Calculated properties

r²SCAN predicts that PtMoWSi3 in Amm2, orthorhombic (at the lattice parameters of WMoGeSi3) has a D(E) averaged from about 0.2 eV below to about 0.2 eV above E_F of 0.672 states/eV per atom.